Task: estimate the DFT (r2SCAN) result for the coincidence interface of Ru(0001) with TiN(001) (coincidence-site match of 16:11 surface cells, θ = 4.3°, TiN strain 3.1%, -0.2%) (remark: an idealized interface).
Answer: lowest formation energy of an interfacial Ru vacancy (against bulk Ru) 0.52 eV and lowest formation energy of an interfacial Ru interstitial (against bulk Ru) 3.90 eV